{"formula": "Cl-substituted hydroxylated α-Al2O3(0001), initially 15.3 bridging OH per nm², with 10.2 per nm² of them replaced by Cl", "case": "A = 1.37 nm² per surface cell", "xc": "r2SCAN+rVV10", "remark": "a rebuilt layer, which a real surface needn't reach", "mean net atomic charge (Bader) before modification, surface Al that gains 1 added Cl neighbors [e]": 2.60, "mean QTAIM (Bader) atomic charge of surface Al in the modified surface, 1 added Cl attached [e]": 2.57, "average initial length of the Al–O back bonds left unbroken by the modification, for surface Al atoms that bond to 1 added Cl [angstrom]": 1.887, "average backbond length to O after the modification for surface Al bound to 1 of the added Cl (intact backbonds only) [angstrom]": 1.838}
{"formula": "a rearranged form of bare β-Ga2O3(010), after adsorbing 2.9 HCl per nm²", "case": "1.37 nm² cell", "xc": "r2SCAN+rVV10", "mean net atomic charge (Bader) before modification, surface Ga that gains 1 added Cl neighbors [e]": 1.90, "mean QTAIM (Bader) atomic charge of surface Ga in the modified surface, 1 added Cl attached [e]": 1.92, "average initial length of the Ga–O back bonds left unbroken by the modification, for surface Ga atoms that bond to 1 added Cl [angstrom]": 1.875, "average backbond length to O after the modification for surface Ga bound to 1 of the added Cl (intact backbonds only) [angstrom]": 1.972}
{"formula": "clean Cu(111) surface after uptake of 4.6 O atoms/nm²", "case": "A = 0.66 nm² per surface cell", "xc": "r2SCAN+rVV10", "mean net atomic charge (Bader) before modification, surface Cu that gains 1 added O neighbors [e]": -0.03, "mean QTAIM (Bader) atomic charge of surface Cu in the modified surface, 1 added O attached [e]": 0.28, "mean d(Cu–Cu) of intact back bonds, pre-modification, surface Cu receiving 1 added O [angstrom]": 2.513, "final mean length of surviving Cu–Cu back bonds at surface Cu coordinated by 1 added O [angstrom]": 2.530}
{"formula": "Si0.5Ge0.5(100)-(2×1), with one H on each dimer atom, after adsorbing 0.8 HCl per nm²", "case": "1.23 nm² cell", "xc": "r2SCAN+rVV10", "remark": "a rebuilt layer, which a real surface needn't reach; one random arrangement of the alloy", "mean net atomic charge (Bader) before modification, surface Si that gains 1 added Cl neighbors [e]": 0.86, "mean QTAIM (Bader) atomic charge of surface Si in the modified surface, 1 added Cl attached [e]": 0.82, "mean bond length before surface modification of the Si–Ge and Si–Si backbonds that stay unbroken (surface Si that binds 1 of the added Cl atoms) [angstrom]": 2.394, "⟨d⟩ after modification (intact back bonds to Ge and Si, surface Si with 1 added Cl) [angstrom]": 2.399}
{"formula": "reorganized amorphous Si3N4 surface with NH2 and NH terminations after HCl adsorption to a coverage of 6.9 nm⁻²", "case": "A = 1.16 nm² per surface cell", "xc": "r2SCAN+rVV10", "remark": "a rebuilt layer, which a real surface needn't reach; one patch of a glass that a learned potential made", "mean net atomic charge (Bader) before modification, surface Si that gains 1 added Cl neighbors [e]": 3.20, "mean QTAIM (Bader) atomic charge of surface Si in the modified surface, 1 added Cl attached [e]": 3.18, "average initial length of the Si–N back bonds left unbroken by the modification, for surface Si atoms that bond to 1 added Cl [angstrom]": 1.720, "average backbond length to N after the modification for surface Si bound to 1 of the added Cl (intact backbonds only) [angstrom]": 1.713}
{"formula": "AlN(10-10), with one NH2 on each top Al and one H on each top N, after replacing 1.1 NH2 per nm² by Cl", "case": "0.93 nm² cell", "xc": "r2SCAN+rVV10", "mean net atomic charge (Bader) before modification, surface Al that gains 1 added Cl neighbors [e]": 2.51, "mean QTAIM (Bader) atomic charge of surface Al in the modified surface, 1 added Cl attached [e]": 2.50, "average initial length of the Al–N back bonds left unbroken by the modification, for surface Al atoms that bond to 1 added Cl [angstrom]": 1.898, "average backbond length to N after the modification for surface Al bound to 1 of the added Cl (intact backbonds only) [angstrom]": 1.875}
{"formula": "(10-10)-oriented wurtzite ZnO with 1.5 HBr/nm² adsorbed on a previously adsorbate-free surface", "case": "A = 1.34 nm² per surface cell", "xc": "r2SCAN+rVV10", "mean net atomic charge (Bader) before modification, surface O that gains 1 added H neighbors [e]": -1.24, "mean QTAIM (Bader) atomic charge of surface O in the modified surface, 1 added H attached [e]": -1.25, "average initial length of the O–Zn back bonds left unbroken by the modification, for surface O atoms that bond to 1 added H [angstrom]": 1.885, "average backbond length to Zn after the modification for surface O bound to 1 of the added H (intact backbonds only) [angstrom]": 2.042}
{"formula": "OH-bearing a-InGaZnO4 + 5.2 HCl(ads)/nm² in a rearranged geometry", "case": "A = 1.16 nm² per surface cell", "xc": "r2SCAN+rVV10", "remark": "a rebuilt layer, which a real surface needn't reach; one patch of a glass that a learned potential made", "mean net atomic charge (Bader) before modification, surface O that gains 1 added H neighbors [e]": -1.26, "mean QTAIM (Bader) atomic charge of surface O in the modified surface, 1 added H attached [e]": -1.27, "mean length of the intact back bonds to Ga, In, Zn before the modification (surface O bonded to 1 H of the added atoms) [Å]": 1.986, "mean length of the intact back bonds to Ga, In, Zn after the modification (surface O bonded to 1 H of the added atoms) [Å]": 2.109}
{"formula": "rearranged form of bare monoclinic HfO2(001), after replacing 11.4 O per nm² by S", "case": "A = 1.05 nm² per surface cell", "xc": "r2SCAN+rVV10", "remark": "a rebuilt layer, which a real surface needn't reach", "mean net atomic charge (Bader) before modification, surface Hf that gains 1 added S neighbors [e]": 2.72, "mean QTAIM (Bader) atomic charge of surface Hf in the modified surface, 1 added S attached [e]": 2.66, "average initial length of the Hf–O back bonds left unbroken by the modification, for surface Hf atoms that bond to 1 added S [angstrom]": 2.163, "average backbond length to O after the modification for surface Hf bound to 1 of the added S (intact backbonds only) [angstrom]": 2.142}
{"formula": "hydroxylated MgO(111) surface (13.1 bridging OH per nm²) after substitution of 1.1 OH per nm² with Cl", "case": "A = 0.92 nm² per surface cell", "xc": "r2SCAN+rVV10", "mean net atomic charge (Bader) before modification, surface Mg that gains 1 added Cl neighbors [e]": 1.75, "mean QTAIM (Bader) atomic charge of surface Mg in the modified surface, 1 added Cl attached [e]": 1.74, "average initial length of the Mg–O back bonds left unbroken by the modification, for surface Mg atoms that bond to 1 added Cl [angstrom]": 2.067, "average backbond length to O after the modification for surface Mg bound to 1 of the added Cl (intact backbonds only) [angstrom]": 2.044}
{"formula": "initially bare Pd(111), after adsorbing 22.9 H per nm²", "case": "0.79 nm² cell", "xc": "r2SCAN+rVV10", "remark": "its electronic state is in doubt; r2SCAN+rVV10's magnetism here may be an artefact", "mean net atomic charge (Bader) before modification, surface Pd that gains 1 added H neighbors [e]": 0.02, "mean QTAIM (Bader) atomic charge of surface Pd in the modified surface, 1 added H attached [e]": 0.00, "mean d(Pd–Pd) of intact back bonds, pre-modification, surface Pd receiving 1 added H [angstrom]": 2.750, "final mean length of surviving Pd–Pd back bonds at surface Pd coordinated by 1 added H [angstrom]": 2.780}
{"formula": "(111) surface of cubic bixbyite Y2O3, initially clean, following adsorption of 9.3 HCl nm⁻²", "case": "A = 1.94 nm² per surface cell", "xc": "r2SCAN+rVV10", "remark": "a rebuilt layer, which a real surface needn't reach", "mean net atomic charge (Bader) before modification, surface O that gains 1 added H neighbors [e]": -1.46, "mean QTAIM (Bader) atomic charge of surface O in the modified surface, 1 added H attached [e]": -1.37, "average initial length of the O–Y back bonds left unbroken by the modification, for surface O atoms that bond to 1 added H [angstrom]": 2.256, "average backbond length to Y after the modification for surface O bound to 1 of the added H (intact backbonds only) [angstrom]": 2.357}
{"formula": "HCl adsorbed on clean Si(100)-p(2×2) with tilted dimers, 5.1 molecules nm⁻²", "case": "A = 1.18 nm² per surface cell", "xc": "r2SCAN+rVV10", "remark": "a rebuilt layer, which a real surface needn't reach", "mean net atomic charge (Bader) before modification, surface Si that gains 1 added Cl neighbors [e]": -0.01, "mean QTAIM (Bader) atomic charge of surface Si in the modified surface, 1 added Cl attached [e]": 0.71, "mean d(Si–Si) of intact back bonds, pre-modification, surface Si receiving 1 added Cl [angstrom]": 2.352, "final mean length of surviving Si–Si back bonds at surface Si coordinated by 1 added Cl [angstrom]": 2.378}
{"formula": "rearranged form of α-cristobalite SiO2(101) with NH2, after replacing 0.6 NH2 per nm² by Cl", "case": "A = 1.63 nm² per surface cell", "xc": "r2SCAN+rVV10", "remark": "the surface is metastable, as it has a lower form", "mean net atomic charge (Bader) before modification, surface Si that gains 1 added Cl neighbors [e]": 3.33, "mean QTAIM (Bader) atomic charge of surface Si in the modified surface, 1 added Cl attached [e]": 3.30, "average initial length of the Si–O back bonds left unbroken by the modification, for surface Si atoms that bond to 1 added Cl [angstrom]": 1.623, "average backbond length to O after the modification for surface Si bound to 1 of the added Cl (intact backbonds only) [angstrom]": 1.608}
{"formula": "clean W(110) surface after uptake of 21.2 H atoms/nm²", "case": "A = 0.85 nm² per surface cell", "xc": "r2SCAN+rVV10", "mean net atomic charge (Bader) before modification, surface W that gains 4 added H neighbors [e]": -0.07, "mean QTAIM (Bader) atomic charge of surface W in the modified surface, 4 added H attached [e]": 0.60, "mean d(W–W) of intact back bonds, pre-modification, surface W receiving 4 added H [angstrom]": 2.717, "final mean length of surviving W–W back bonds at surface W coordinated by 4 added H [angstrom]": 2.754}
{"formula": "clean Al(110) surface after uptake of 6.7 O atoms/nm²", "case": "A = 0.90 nm² per surface cell", "xc": "r2SCAN+rVV10", "remark": "a rebuilt layer, which a real surface needn't reach", "mean net atomic charge (Bader) before modification, surface Al that gains 1 added O neighbors [e]": -0.04, "mean QTAIM (Bader) atomic charge of surface Al in the modified surface, 1 added O attached [e]": 0.65, "mean d(Al–Al) of intact back bonds, pre-modification, surface Al receiving 1 added O [angstrom]": 2.797, "final mean length of surviving Al–Al back bonds at surface Al coordinated by 1 added O [angstrom]": 2.916}